Calculated properties

Fe3RuC4 (R3) by GW (G0W0@PBE) → computed E_g 0.35 eV
ordered PbS0.375Se0.625 (Pm), ε_biax = -0.8% in the (001) plane by optB88-vdW (remark: doubtful) → orientationally averaged effective hole mass (harmonic average) 0.123 m0